DFT results

HSE06 predicts that a (001) film of Nb2Co7 (about 12 Å thick, with Ru for the outermost Co) has an electronic DOS in a window of about ±0.2 eV centered on the Fermi energy of 0.365 states/eV per atom, a spin polarization near the Fermi level of -0.92 % and a largest local magnetic moment (spin contribution) of 1.966 μB.
HSE06 gives Na3Ba3PBi2 (10-10) (P-62m) (14.5 Å film) a computed energy band gap of 0.71 eV.
r2SCAN predicts that Ga4Pd2RuCa (R-3m) has an electronic DOS in a window of about ±0.4 eV centered on the Fermi energy of 0.382 states/eV per atom.
PET-MAD-S 1.6 (machine-learned potential) predicts that Re8ZrHf3 (P3m1) has a speed of sound (shear waves, polycrystal) of 1.724 km s⁻¹ and a Debye temperature from elastic constants of 224.4 K.
MS-PBEl predicts that NiCo4 (C2/m) has an electronic DOS in a window of about ±0.2 eV centered on the Fermi energy of 0.880 states/eV per atom, a spin polarization near the Fermi level of -68.45 % and a largest local magnetic moment (spin contribution) of 1.823 μB.
r2SCAN predicts that an O dopant on a Cl site (O_{Cl}) in Cs3Cl2Br (P-3m1) (1 in 8) has a total spin magnetic moment of the cell of 1.002 μB.
BEEF-vdW gives a Fe dopant on a Pt site (Fe_{Pt}) in InCuAuPt (I-4m2) (1 in 8) (remark: doubtful) a total spin magnetic moment of the cell of 2.41 μB.
r2SCAN predicts that LuLiS2 (I4_1/amd) has an effective mass of electrons of 0.36 m0.
PBEsol+DMFT gives NiCoLa2O6 (11-20) (R-3) (5.4 Å film) a largest lasting magnetic moment of any d shell in the paramagnetic regime of 3.095 μB and a largest equal-time local magnetic moment of any d shell of 3.232 μB.
PBEsol predicts that Ta2HfSi2 (P4/mbm) has a bulk modulus B_0 of 200 GPa.
r2SCAN predicts that an Al dopant on a Fe site (Al_{Fe}) (site 3 of 3) in Pd2Co5Fe3 (P3m1) (16.7% Al) has a length of lattice vector a of 2.634 angstrom, a cell parameter along the c axis of 20.38 angstrom, a doped-site bond distance d_avg, averaged over the 12 nearest neighbours of 2.596 angstrom and a relative change in volume per atom of 0.786 %.
r2SCAN gives the (10-11) surface of Mo3N2 (R-3c) (4.2 Å film) a ⟨d_NN⟩ of 1.972 angstrom, a distance between the top and bottom atomic planes of the slab of 2.966 angstrom and a minimum distance between any two atoms of 1.958 angstrom.
r2SCAN+SOC gives the neutral Bi vacancy (V_{Bi}) (site 2 of 2) in Bi2Na2KRb3 (P3m1) (32-atom cell, from the pure elements) (remark: doubtful: it includes the strain energy of another functional's geometry) a formation enthalpy of 3.01 eV.
LDA predicts that a Mn dopant on a W site (Mn_{W}) in Al2Mo5W (P-4m2) (1 in 4) has an electronic DOS in a window of about ±0.4 eV centered on the Fermi energy of 0.483 states/eV per atom.
AM05 gives Hf3Ba2O8 (C2/m) (remark: doubtful) an effective mass of electrons of 0.75 m0.
PBEsol predicts that In2Rb2As2O (010) (C2/m) (10.7 Å film) has an ionization potential of 4.01 eV.
HSE06 predicts that an In dopant on a Ca site (In_{Ca}) (site 3 of 3) in breyite (calcium metasilicate) (1 in 6) has a total spin magnetic moment of the cell of 1 μB and a largest local magnetic moment (spin contribution) of 0.239 μB.
PBEsol gives Sm2OS2 (P21/c) a largest local magnetic moment (spin contribution) of 5.037 μB.
BEEF-vdW gives the (101) surface of Rh4Pt5Zn (P4/mmm) (10.8 Å film) a work function Φ of 5.07 eV.
PET-OMat-S (machine-learned potential) gives Ni3Pd4Co7 (P3m1) a formation energy per atom of 0.07 eV/atom.
r2SCAN predicts that a N dopant on an O site (N_{O}) in AuScBa2O6 (Fm-3m) (1 in 24) has a computed largest energy gap near the Fermi level of 0.934 eV and a computed highest occupied to lowest unoccupied eigenvalue gap of 0.000 eV.
OFR2 predicts that BiPbO2Cl (110) (Cmcm) (15.3 Å film) has an ionization potential of 5.35 eV.
PBEsol gives rock-salt tin telluride (11-20) (8.9 Å film) an ionization potential of 4.41 eV.
r2SCAN predicts that SnVS4 (Imma) has a length of lattice vector a of 6.685 angstrom, a b of 7.458 angstrom, a cell parameter along the c axis of 10.27 angstrom, a ρ of 3.863 g/cm^3, a ⟨d_NN⟩ of 2.427 angstrom and a minimum distance between any two atoms of 2.391 angstrom.
PBEsol predicts that the neutral Sn vacancy (V_{Sn}) (site 2 of 3) in Sn4Pt3MnBa2 (P-4m2) (30-atom cell) has an electronic DOS in a window of about ±0.4 eV centered on the Fermi energy of 0.612 states/eV per atom, a spin polarization near the Fermi level of -1.01 %, a total spin magnetic moment of the cell of 10.35 μB and a largest local magnetic moment (spin contribution) of 3.659 μB.
MS1 gives Mo substituting for Sc in AlB2-type ScB2 (P6/mmm) (1 in 18) (remark: doubtful: it includes the strain energy of another functional's geometry) a substitution energy of 0.22 eV.
HSE06+D3 gives Sn3GeS4Se4 (Pm) an average layer spacing d_avg of 6.231 angstrom.
Experiment gives Si0.5Ge0.5 (alloy, amorphous) an optical gap of 1.45 eV (film, hydrogenated a-Si,Ge:H, about 50 at.% Ge, glow discharge, Tauc plot). HSEsol gives SiGe (Pnnm) a computed energy band gap of 1.04 eV.
PET-OMAD-S (machine-learned potential) gives ScLu3CS3 (Amm2) a VRH shear modulus G of 59.16 GPa, a modulus of elasticity (Hill average) of 148.4 GPa, a largest normal-mode wavenumber at the simulation cell's Brillouin-zone center of 464.6 1/cm, an enthalpy of mixing ΔH_mix from the Cmmm end members Sc4CS3 and Lu4CS3 of 16.39 meV atom⁻¹, a Poisson's ratio from the Hill-averaged bulk and shear moduli of 0.255 and a speed of sound (longitudinal, polycrystalline) of 4.720 km s⁻¹.
MS-B86bl gives Ir5Ti (Cmmm) an electronic DOS in a window of about ±0.4 eV centered on the Fermi energy of 0.805 states/eV per atom.
As measured, Co3CeB2 (P6/mmm) has a = 5.057 Å (298 K). PBEsol predicts that Co3CeB2 (P6/mmm) has a length of lattice vector a of 4.975 angstrom and a cell parameter along the c axis of 2.986 angstrom.
HSE06 gives NiTe (R3m) an electronic DOS in a window of about ±0.4 eV centered on the Fermi energy of 0.346 states/eV per atom.